DFT results

With PBEsol, we obtain for CrBaSb2 (space group I4/mmm) (under 6 GPa) a change in cell volume of -10.10 %.

With PBEsol, we obtain for In2Zr4BO (space group P-3m1) (under 4 GPa) a change in cell volume of -3.154 %.

With r²SCAN+D3(BJ), we obtain for Ta2Hf3Se8Te2 (space group P3m1) (under 1.5 GPa) a change in cell volume of -4.006 %.

Calculations on NbPI (space group P-6m2) (at 1.5 GPa) with rev-vdW-DF2 yield a change in cell volume of -12.12 %.

Calculations on Zn3Cu3OS5 (space group P3m1) (under 2 GPa) with PBE+D3(BJ) yield a change in cell volume of -4.128 %.

With PBE, we obtain for AlB2-type CrB2 (space group P6/mmm) (at 16 GPa) a change in cell volume of -5.904 %.

Calculations on FeLiF4 (space group I41/amd) (under 2.5 GPa) with PBE (remark: not the ground state) yield a change in cell volume of -4.607 %.

Calculations on Zr2HfO6 (space group I4/mmm) (under 12 GPa) with PBEsol yield a change in cell volume of -4.130 %.

With PBEsol, we obtain for CoIrGe (space group P63/mmc) (under 3 GPa) a change in cell volume of -1.103 %.

Calculations on PtRuBe2 (space group P4/mmm) (under 8 GPa) with PBEsol yield a change in cell volume of -3.092 %.

Calculations on TiZrSn2O6 (space group P4/mmm) (under 8 GPa) with PBEsol yield a change in cell volume of -4.064 %.

Calculations on SnNbBa2O6 (space group P4/mmm) (under 10 GPa) with PBE yield a change in cell volume of -7.972 %.